- the reaction SiH4* → SiH3* + H* on Co/Si-terminated CoSi(100) precovered with 1.9 (Cp) per nm², 1.56 nm² cell: r²SCAN+rVV10//rev-vdW-DF2 (remark: the same calculation in rev-vdW-DF2 missed its lab check on clean surfaces' barriers; the slab's lower magnetic state isn't used) energy barrier for the surface reaction from the adsorbed initial state 0.19 eV, reverse barrier referenced to the products adsorbed separately 0.69 eV, transition-state energy relative to the gas-phase reactant -1.14 eV
- hydroxyl-terminated bixbyite Y2O3(111) with 3.1 bridging OH groups per square nanometer, O atom (in C2F3O2; bonded to C, and to Y of the surface) of the adsorbed product of the step OH* + CF3COOH → O2CCF3* + H2O, coverage 0.52 per nm²: HSE06 ΔSCF on r²SCAN+rVV10 geometries (remark: its lab check passed, but had no case like this; the product may have lower forms; less sure, as electrons probably drifted into a level that the hole pulls down) O 1s binding energy (referenced to the vacuum level of the adsorbate-free surface, calibrated to one measured line) 536.51 eV, XPS chemical shift of O 1s from the substrate component 3.70 eV